Simulation summary

cuprite-type argentous oxide by r2SCAN+U => formation energy -0.20 eV/atom [measured: formation enthalpy = -31.05 kJ/mol (298.15 K)]
NH₄LiZnBr₄ (space group Pna2₁, no. 33) by r²SCAN => electrons' distance to the next band at their edge 0.99 eV, holes' least distance to the next band, among the states near their edge 0.00 eV, hole mass in the lightest direction 2.40 mₑ, hole mass in the heaviest direction 10.9 mₑ, distance from the holes' edge to the other spin's 0.00 eV, holes' distance to the next band at their edge 0.03 eV
Tl2MgNiAl10F36 (space group P-1) by r²SCAN => free path beyond which half of the heat is carried at 300 K by the Boltzmann equation in r2SCAN 2.6 nm, share of the heat-carrying phonons' scattering that is by four-phonon collisions at 300 K by the Boltzmann equation in r2SCAN 9.3 %
Be₂Li₃NaF₈ (space group Pmma, no. 51) by r²SCAN => formation energy -3.28 eV/atom
PdMgF₆ (space group R3̄, no. 148) by LDA => shear modulus 33 GPa, Young's modulus 79 GPa
AgCsSe (space group Cmcm, no. 63) by r2SCAN+rVV10 => formation energy -0.80 eV/atom
ZrRb₂Te₃ (021) surface (space group P2₁/c, no. 14) by r²SCAN => surface energy 0.28 J/m2
CaCoGa2Al4 (space group P4/mmm) by r²SCAN => shear modulus 55 GPa, Young's modulus 136 GPa
GaAsSe (space group R3̄m, no. 166) by r2SCAN+rVV10 => bulk modulus 29 GPa
BiSb₂As (space group Pmn2₁, no. 31) by r2SCAN+rVV10 => magnetic moment 0.00 μB/atom
Sn₅Rb₂As₆ (space group I4̄3m, no. 217) by r2SCAN+rVV10 => magnetic moment 0.00 μB/atom
Al₂KGeAs (011̄2) surface (space group P3m1, no. 156) by r2SCAN+rVV10 => surface energy 0.61 J/m2